Simulation summary

Q: What does BLYP give for Li₂FeO₂ (space group Immm, no. 71)?
A: The DOS near EF (about ±0.2 eV) is 0.291 states/eV per atom, the spin polarization around the Fermi energy is -100 % and the maximum atom-resolved spin moment is 1.863 μ_B.

Q: What does GGA-PBEsol give for RuCoNi2 (space group P-6m2)?
A: The DOS near EF (about ±0.2 eV) is 1.382 states/eV per atom, the ⟨vF⟩ is 2.504 10⁵ m/s, the spin polarization around the Fermi energy is -35.99 %, the maximum atom-resolved spin moment is 1.733 μ_B, the unscreened plasma energy averaged over polarisation directions is 5.791 eV and the intraband plasma frequency ωp (E ∥ ab) is 6.248 eV.

Task: estimate the DFT-LDA result for HfN (space group P6₃mc, no. 186).
Answer: DOS near EF (about ±0.2 eV) 0.641 states/eV per atom, ⟨vF⟩ 4.415 10⁵ m/s and relative energy (rocksalt phase = 0) 564.5 meV atom⁻¹

Q: What does vdW-DF-cx give for Ta₂Mo₃C₅ (space group P-6m2, no. 187)?
A: The DOS near EF (about ±0.2 eV) is 0.416 states/eV per atom.

Q: What does GGA-PBEsol give for Cu₅Zn (space group P-3m1, no. 164) ((11-20) in-plane biaxial strain of -2.4%)?
A: The DOS near EF (about ±0.2 eV) is 0.293 states/eV per atom, the strain energy Es is 10.12 meV atom⁻¹ and the ⟨σ∥⟩ (tension positive) is -5.792 GPa.

Task: estimate the rev-vdW-DF2 result for TiPdTe₄ (space group P-3m1, no. 164) (same cell size and shape as HfPdTe₄).
Answer: DOS near EF (about ±0.2 eV) 0.533 states/eV per atom, unscreened plasma energy averaged over polarisation directions 2.350 eV, intraband plasma frequency ωp (E ∥ ab) 2.597 eV, free-carrier plasma energy in the c direction 1.755 eV, ρ0λ averaged over transport directions 34.17 10⁻¹⁶ Ω m² and product of resistivity and electron mean free path in the ab plane 27.74 10⁻¹⁶ Ω m²

Task: estimate the PBE+D3(BJ) result for purple plague (AuAl₂) (uniaxial [001] strain of -1.6%).
Answer: DOS near EF (about ±0.2 eV) 0.300 states/eV per atom, ⟨vF⟩ 10.83 10⁵ m/s, strain energy Es 0.998 meV atom⁻¹ and tension-positive uniaxial stress -1.187 GPa

Task: estimate the DFT-LDA result for Pt₂Si (space group P-62m, no. 189).
Answer: DOS near EF (about ±0.2 eV) 0.203 states/eV per atom

Q: What does revTPSS give for Ti₂TaAl₃ (space group Pmmm, no. 47) ((100) in-plane biaxial strain of +1%)?
A: The DOS near EF (about ±0.2 eV) is 0.632 states/eV per atom.

Q: What does DFT-LDA give for BP (space group P6₃/mmc, no. 194)?
A: The DOS near EF (about ±0.2 eV) is 0.262 states/eV per atom, the ⟨vF⟩ is 10.39 10⁵ m/s and the total energy per atom referenced to the zinc-blende (B3) structure is 1191 meV atom⁻¹.

Task: estimate the GGA-PBE result for Cr3GaB4 (space group Pmmm).
Answer: DOS near EF (about ±0.2 eV) 0.580 states/eV per atom

Task: estimate the WC result for GaSn₃ (space group Fm-3m, no. 225).
Answer: DOS near EF (about ±0.2 eV) 0.676 states/eV per atom

Q: What does GGA-PBEsol give for TiWCoAl (space group Pmmm)?
A: The DOS near EF (about ±0.2 eV) is 1.069 states/eV per atom and the ⟨vF⟩ is 3.098 10⁵ m/s.

Task: estimate the GGA-PBEsol result for YAuSb₂ (space group P4/nmm, no. 129).
Answer: DOS near EF (about ±0.2 eV) 0.321 states/eV per atom

Q: What does DFT-LDA give for CoNiGeSi (space group Pmc2₁, no. 26) (uniaxial [100] strain of -1.5%)?
A: The DOS near EF (about ±0.2 eV) is 0.378 states/eV per atom.

Task: estimate the PW91 result for TaNb₃ (space group Pm-3n, no. 223) (remark: doubtful).
Answer: DOS near EF (about ±0.2 eV) 1.343 states/eV per atom

Task: estimate the rev-vdW-DF2 result for hcp In.
Answer: DOS near EF (about ±0.2 eV) 0.469 states/eV per atom and ⟨vF⟩ 12.80 10⁵ m/s

Q: What does GGA-PBE give for AgInO (space group P4/mmm) (at 2.5 GPa) (remark: doubtful)?
A: The DOS near EF (about ±0.2 eV) is 0.159 states/eV per atom.

Task: estimate the GGA-PBEsol result for Ti₂PdAu (space group Pmm2, no. 25) (uniaxial [001] strain of -0.75%).
Answer: DOS near EF (about ±0.2 eV) 1.135 states/eV per atom, ⟨vF⟩ 2.646 10⁵ m/s, strain energy Es 0.572 meV atom⁻¹ and tension-positive uniaxial stress -1.603 GPa

Task: estimate the AM05 result for WHfS₃Te (space group P3m1, no. 156) (external pressure of 1.5 GPa).
Answer: DOS near EF (about ±0.2 eV) 0.389 states/eV per atom

Task: estimate the GGA-PBEsol result for ZrCo₂NiGe₄ (space group Pm, no. 6) (same cell size and shape as ZrPt₂NiGe₄).
Answer: DOS near EF (about ±0.2 eV) 0.620 states/eV per atom

Task: estimate the DFT-LDA result for Pb2FeCoO6 (space group Fm-3m) (at 8 GPa).
Answer: DOS near EF (about ±0.2 eV) 0.627 states/eV per atom, spin polarization around the Fermi energy -13.74 % and maximum atom-resolved spin moment 2.268 μ_B

Q: What does GGA-PBEsol give for Ta₃WC₄ (space group R-3m, no. 166)?
A: The DOS near EF (about ±0.2 eV) is 0.339 states/eV per atom.

Q: What does DFT-LDA give for FeCoPtNi (space group Pmmm, no. 47) ((010) in-plane biaxial strain of -2.4%)?
A: The DOS near EF (about ±0.2 eV) is 0.752 states/eV per atom, the ⟨vF⟩ is 3.724 10⁵ m/s, the spin polarization around the Fermi energy is -32.92 % and the maximum atom-resolved spin moment is 2.770 μ_B.

Q: What does r²SCAN give for an isolated sheet of NbSe₂?
A: The DOS near EF (about ±0.2 eV) is 0.670 states/eV per atom.

Q: What does rev-vdW-DF2 give for TaMo (space group R-3m, no. 166)?
A: The DOS near EF (about ±0.2 eV) is 0.756 states/eV per atom.

Q: What does TPSS give for GeSi3C3Sn (space group Pmm2)?
A: The DOS near EF (about ±0.2 eV) is 0.154 states/eV per atom.

Q: What does DFT-LDA give for Cd₂SeTe (space group R-3m, no. 166)?
A: The DOS near EF (about ±0.2 eV) is 0.314 states/eV per atom and the ⟨vF⟩ is 4.883 10⁵ m/s.

Q: What does GGA-PBE give for PbSiGe₂ (space group P3m1, no. 156) ((11-20) in-plane biaxial strain of -3%)?
A: The DOS near EF (about ±0.2 eV) is 0.168 states/eV per atom, the strain energy Es is 14.88 meV atom⁻¹ and the ⟨σ∥⟩ (tension positive) is -3.008 GPa.

Q: What does DFT-LDA give for GaAlNSb (space group R3m, no. 160)?
A: The DOS near EF (about ±0.2 eV) is 0.191 states/eV per atom.

Q: What does DFT-LDA give for NbTiCN (space group P3m1, no. 156)?
A: The DOS near EF (about ±0.2 eV) is 0.455 states/eV per atom and the ⟨vF⟩ is 3.248 10⁵ m/s.

Task: estimate the GGA-PBE result for BiRuAl₂O₆ (space group R3, no. 146).
Answer: DOS near EF (about ±0.2 eV) 0.420 states/eV per atom, spin polarization around the Fermi energy -96.36 % and maximum atom-resolved spin moment 0.834 μ_B